Calculated properties

[r²SCAN] polar Pca2₁ phase of ZrO₂ with 6.25 cat.% Ce, (111) film at +2% biaxial strain, one quasi-random Zr30Ce2O64 cell (remark: not checked against measurements): lattice parameter a = 5.353 Å, cell length b = 5.143 Å, lattice parameter c = 5.158 Å